crystal  space group  method  remark  energy of mixing from Hf3Ir5 and Ta3Ir5 in the Pbam structure [meV/atom]
Ir<sub>10</sub>Ta<sub>3</sub>Hf<sub>3</sub>  P2/m  DFT (LDA)  doubtful: it includes the strain energy of another functional's geometry  7.452
HfTa5Ir10  P2/m  DFT-HSE06  doubtful: it includes the strain energy of another functional's geometry  16.69